DFT results

Compound; Symmetry; Case; Functional; Remark; Result; lab value
rutile HfO2; -; -2% biaxial strain in the (001) plane; DFT-PBEsol; -; "minimum optical phonon frequency ω_min at the Γ point (imaginary modes negative) 74.45 cm⁻¹; mean phonon thermal conductivity κ_ph at a temperature of 300 K 19.78 W m⁻¹ K⁻¹; basal-plane (⊥ c) lattice thermal conductivity at T = 300 K 17.51 W m⁻¹ K⁻¹; κ_L along the c axis at 300 K 24.32 W m⁻¹ K⁻¹; mean κ_lat of the monoisotopic crystal at T = 300 K 19.85 W m⁻¹ K⁻¹"; "unstrained HfO2 (monoclinic, P21/c): thermal conductivity = 1.14 W/(m K); unstrained HfO2 (phase not stated): thermal conductivity = 1.67 W/(m K) (311 K)"
MgNiO2; I41/amd, tetragonal; -; HSEsol; not the ground state; net magnetization 0.5 μB/atom; -
AgMgZnGaS4; I-4, tetragonal; -; vdW-DF3-opt2; -; electron effective mass 0.18 m0; -
chalcopyrite CuGaTe2; -; +0.75% uniaxial strain along [001]; RS-DDH; -; calculated lowest direct bandgap 1.034 eV; unstrained CuGaTe2 (chalcopyrite, I-42d): band gap = 1.23 eV
Ba2AlAu; P3m1, trigonal; -; rSCAN; -; heat of formation -0.4 eV atom⁻¹; -
Ag5PdSn2; I4/mmm, tetragonal; -; DFT-PBEsol; -; atomic volume 18 A^3/atom; -
ordered In2S0.5Se0.5; C2/m, monoclinic; +2% biaxial strain in the (001) plane; vdW-DF-cx; -; atomic volume 27 A^3/atom; -
AgAuS; P21/m; +1% biaxial strain in the (100) plane; r2SCAN+D3(BJ); -; "strain energy 0.876 meV per atom; mean in-plane normal stress in the tension-positive convention 0.623 GPa"; -